DFT results

r²SCAN+U+rVV10 run on CsNaCoI4 (P21/m) finished: formation energy from the elements = -1.1 eV atom⁻¹
r2SCAN run on K3Ca3IO8 (R-3m) finished: formation energy from the elements = -2.0 eV atom⁻¹
r2SCAN run on SrTi(PO4)2 (C2/c) finished: formation energy from the elements = -3.0 eV atom⁻¹
r2SCAN run on ThMgZn4 (P6/mmm) finished: formation energy from the elements = -0.3 eV atom⁻¹